DFT results

[r2SCAN] zinc blende GaAs, Tc on the Ga site, minimum-energy configuration at every charge state: isotropic elastic dipole in charge state 0 (positive for lattice expansion) = -0.7 eV
[DD-r2SCAN] zinc blende indium phosphide, Tc(In), lowest-energy configuration for each charge state: triply degenerate eigenvalue of the elastic dipole tensor (q = +2, EF = Ev, > 0 for dilatation of the crystal) = -3.3 eV
[HSE06] zinc-blende GaP (F-43m), Re on Ga's site, in its lowest form at each charge (remark: not checked against measurements): isotropic elastic dipole in charge state 0 (positive for lattice expansion) = -1.0 eV
[DD-r2SCAN] zinc blende aluminum arsenide (F-43m, #216), Se(As), lowest-energy configuration for each charge state (remark: not checked against measurements): triply degenerate eigenvalue of the elastic dipole tensor (q = +1, EF = Ev, > 0 for dilatation of the crystal) = 0.4 eV
[PBEsol] rock-salt TaC (Fm-3m), Zn on Ta's site (remark: not checked against measurements): diagonal component of the isotropic elastic dipole tensor, P11 = P22 = P33 (positive for lattice expansion) = -1.0 eV
[DD-r2SCAN] cubic boron arsenide, Sn(B), lowest-energy configuration for each charge state (remark: not checked against measurements): triply degenerate eigenvalue of the elastic dipole tensor (q = +1, EF = Ev, > 0 for dilatation of the crystal) = 22.3 eV